First-principles data

monoclinic Ti<sub>2</sub>CoAl (space group Cm, no. 8) by DFT (r2SCAN) -> density of states within about 0.4 eV of the Fermi level 0.862 states/eV per atom, spin polarisation near the Fermi level -10.61 %, largest spin moment on one atom 1.034 μB
tetragonal TiPd<sub>14</sub>Sn (space group P4/mmm, no. 123), neutral palladium vacancy defect (site 1 of 5), 32 atoms per supercell by hybrid DFT (HSE06) -> density of states within about 0.4 eV of the Fermi level 0.675 states/eV per atom